DFT results

Crystal	Symmetry	Case	Method	Result
ScTe	P6_3/mmc	lead incorporated on the scandium sublattice, site fraction 1/16	r2SCAN	a 4.155 Å; unit cell dimension c 13.93 Å; average distance from the dopant site to its 6 nearest neighbors 3.109 Å; change in cell volume per atom 2.516 %
Ga5P2As2Sb(1 0 0)	C2	d_slab = 8.9 Å	LDA	ionisation energy 4.9 eV